NbTi2Mo3N6 (space group P3m1), 7.5 GPa by GGA-PBE → cell length a 2.975 Å, c 15.37 Å, density 7.897 g/cc, nearest-neighbor distance averaged over all atoms 2.121 Å, minimum first-shell distance around Ti 2.061 Å, longest Ti bond length in the first coordination shell 2.105 Å
ordered Ta0.5Nb0.5N (space group Pmmn), 2.5 GPa by optB88-vdW → N(E) within ~0.2 eV of EF 0.425 states/eV per atom
caesium sulfide (space group P4_2/mnm) by LDA+SOC → electron effective mass m* 0.37 m_0
ordered Hf0.25Zr0.75O2 (space group Pmm2), (100) biaxial strain, ε = +0.8% by r²SCAN → electron effective mass m* 0.88 m_0
rhombohedral B13C2 by r²SCAN → volume per atom 7 Å³/atom
ordered KTa0.5Nb0.5O3 (space group R3m) by GGA-PBE → volume per atom 13 Å³/atom
BaPbZr2O6 (space group Cm) by GGA-PBEsol → ΔEf -2.9 eV atom⁻¹
TiMo2NbO8 (space group Pmmm) by GGA-PBE → volume per atom 11 Å³/atom
Y2In3GaN6 (space group Pmm2), at 4 GPa by GGA-PBEsol → cell length a 3.279 Å, b lattice parameter 4.678 Å, c 9.769 Å, density 7.492 g/cc, nearest-neighbor distance averaged over all atoms 2.278 Å
Co4InBi (space group P-6m2) by GGA-PBEsol → volume per atom 14 Å³/atom
CaZn2N2 (space group P-3m1) by PET-OMAD-S (machine-learned potential) (remark: without LO-TO splitting) → highest phonon wavenumber at q = 0 (without LO–TO splitting) 463 cm^-1
K2Au2Zr2PN3 (space group Fmm2) by GGA-PBEsol → density 5.076 g/cc, nearest-neighbor distance averaged over all atoms 2.197 Å, cell length a 7.037 Å, b lattice parameter 8.441 Å, c 16.03 Å, mean K-site bond distance (CN = 2) 2.694 Å